CsGaSe2 (C2/c) by MACE-MPA-0 (machine-learned potential) (remark: without LO-TO splitting) => highest optical phonon frequency at Γ 265 1/cm
CrGa2Se4 (P-3m1), on the lattice of CrGa2S4 by r2SCAN+rVV10 => wavenumber of the lowest-lying optical phonon at the Brillouin zone centre (negative if imaginary) 11.44 1/cm
Mn4HgSTe4 (R3m) by PBEsol (remark: not the ground state) => formation energy per atom 0.03 eV per atom
Mo2Ru3Ni (P-6m2) by SevenNet-l3i5 (machine-learned potential) => G_Hill 41.58 GPa, VRH Young's modulus 117.5 GPa, C11 287.1 GPa, C12 213.2 GPa, C13 161.6 GPa, C33 381.3 GPa
SrCuYSe3 (P21/m) by revPBE0 => calculated minimum direct band gap 2.247 eV
Nb4AlSiC2 (P-6m2) by r2SCAN => 300 K lattice-scattering resistivity in the basal plane 12.74 micro-ohm cm, phonon-limited electrical resistivity ρc at room temperature 115.8 micro-ohm cm, λ 0.267, electron mean free path at room temperature 11.76 nm
Be2SiGeP3Sb (P1) by PBEsol (remark: doubtful) => mean clamped-ion dielectric constant 12.20, polarization-averaged long-wavelength refractive index 3.493
Sr2SbSnBi (P2_1/m) by r2SCAN => ⟨d⟩ from the Bi site to its 6 NNs 3.262 Å
NaLiCdO2 (C2/m), (001) plane strained biaxially by +2.25%, remaining dimensions unchanged by HSE06 (remark: without LO-TO splitting) => highest optical phonon frequency at Γ 544 1/cm
Ni3Ga2Zn (P-3m1) by SCAN+rVV10 => mean atomic volume 11.5 Å³ per atom
zirconium dialuminide (P6/mmm) by rMS-RPBEl => mean atomic volume 18.2 Å³ per atom
Ba2ScBiO6 (Fm-3m) by WC => formation energy per atom -2.52 eV per atom
VMo3Ru4 (P-6m2) by r2SCAN => total magnetic moment per atom 0.16 μB/atom
aluminum thiophosphate (I-4) by MACE-MPA-0 (machine-learned potential) => wavenumber of the lowest-lying optical phonon at the Brillouin zone centre (negative if imaginary) 94.82 1/cm
FrBiCl6 (R-3) by r2SCAN (remark: without LO-TO splitting) => highest optical phonon frequency at Γ 281 1/cm
IrPt2Ag (Pmmm) by r2SCAN => aggregate shear-wave velocity VS 2.071 km/s, θD from elastic constants 278.3 K